HSE06-D3(BJ)//r2SCAN+rVV10 with a ωB97M-V cluster correction run on β-Si3N4(0001) at surface densities of 6.0 Cl nm⁻² and 6.0 NH nm⁻², etch step (*N)2(*NH)SiCl + H2O(g) → (*N)2(*NH)Si(OH) + HCl(g) (H2O replacing Cl), 1.50 nm² supercell (remark: r2SCAN+rVV10 missed its lab check on barriers) finished: activation barrier (from the adsorbed state) = 1.41 eV, transition-state energy (relative to the separated reactants) = 1.26 eV, reverse barrier (from the adsorbed products) = 1.72 eV, overall barrier (largest rise from any state to a later one, desorption included) = 1.41 eV
ωB97M-V//r2SCAN+rVV10 run on H-passivated Si(111), one H per top Si, reaction Si-H* + SiMe3(NMe2) → Si-SiMe3* + HNMe2 (ligand exchange on a hydrogen-ended surface), surface cell area 1.15 nm² (remark: not checked against measurements) finished: activation barrier (from the adsorbed state) = 1.54 eV, transition-state energy (relative to the separated reactants) = 1.08 eV, reverse barrier (from the adsorbed products) = 1.29 eV, overall barrier (largest rise from any state to a later one, desorption included) = 1.54 eV
ωB97M-V//r2SCAN+rVV10 run on hydroxylated m-HfO2(-111) (2.3 terminal OH nm⁻², 2.3 bridging OH nm⁻²), reaction O-H* + Ru(EtCp)2 → O-Ru(EtCp)* + EtCpH (first ligand exchange), surface cell area 1.31 nm² (remark: r2SCAN+rVV10 missed its lab check on barriers; the reference surface relaxed to a lower form) finished: activation barrier (from the adsorbed state) = 2.25 eV, transition-state energy (relative to the separated reactants) = 1.12 eV, reverse barrier (from the adsorbed products) = 0.38 eV, overall barrier (largest rise from any state to a later one, desorption included) = 3.21 eV
HSE06-D3(BJ)//r2SCAN+rVV10 run on a-SiO2 with 4.1 surface OH sites per nm², etch step (*O)Si(OH)3 + H2O(g) → *OH + Si(OH)4(g) (H2O breaking the last Si-O back bond, with a neighbouring group of the surface as the proton's relay; once the site has reacted with 2 H2O), Si site with initial Si-O bond lengths of 1.61, 1.61, 1.63 and 1.65 Å, cleavage of the 1.63 Å bond, 1.45 nm² surface cell (remark: r2SCAN+rVV10 missed its lab check on barriers; one patch of a glass that a learned potential made; one site of one small amorphous model; the surface is metastable, as it has a lower form) finished: activation barrier (from the adsorbed state) = 1.50 eV, transition-state energy (relative to the separated reactants) = 0.81 eV, reverse barrier (from the adsorbed products) = 1.04 eV, overall barrier (largest rise from any state to a later one, desorption included) = 1.56 eV
RPBE//r2SCAN+rVV10 run on OH-terminated 4H-SiC(0001) (one OH per surface Si atom), etch step (*C)3Si(OH) + HF(g) + H2O(g) → (*C)2SiF(OH) + *CH + H2O(g) (HF breaking the Si-C back bond, with H2O as the proton's relay), 0.98 nm² supercell (remark: r2SCAN+rVV10 missed its lab check on barriers; on the hexagonally stacked one of this polytype's two terraces) finished: activation barrier (from the adsorbed state) = 4.16 eV, transition-state energy (relative to the separated reactants) = 3.85 eV, reverse barrier (from the adsorbed products) = 1.47 eV
r2SCAN+rVV10 run on TiN(111), with a full layer of O in the places of the next N, and H on one O in three, reaction H2 → H* + H*, 0.93 nm² cell (remark: this method missed its lab check on barriers) finished: activation barrier (from the adsorbed state) = 2.78 eV, transition-state energy (relative to the separated reactants) = 2.70 eV
r2SCAN+rVV10 run on hydroxylated rutile SnO2(110), with 4.7 terminal OH and 4.7 bridging OH per nm², reaction OH* + BuSH → SBu* + H2O (BuSH = butanethiol), 1.29 nm² cell (remark: this method missed its lab check on barriers; sensitive to the slab's thickness) finished: activation barrier (from the adsorbed state) = 1.21 eV, transition-state energy (relative to the separated reactants) = 0.54 eV
HSE06-D3(BJ)//r2SCAN+rVV10 run on AlN(10-10) passivated with NH2 on Al and H on N, one on each top-layer atom, reaction N-AlEt2* + H → N-AlEt* + C2H6 (ligand's removal by a hydrogen atom; following N-H* + AlEt3 → N-AlEt2* + C2H6; the grafted Al is bonded to one N and one NH2 of the surface), surface cell area 0.93 nm² (remark: not checked against measurements) finished: activation barrier (from the adsorbed state) = 0.65 eV, transition-state energy (relative to the separated reactants) = 0.61 eV, reverse barrier (from the adsorbed products) = 2.16 eV, overall barrier (largest rise from any state to a later one, desorption included) = 0.65 eV